Calculated properties

compound & symmetry & method & calculated E$_{gap}$ [eV] \\
\hline
intermetallic CoPdPtAu & P4mm, #99 & HSE & 0.0 \\
intermetallic NbFeNiAl & F-43m, #216 & HSE & 0.0 \\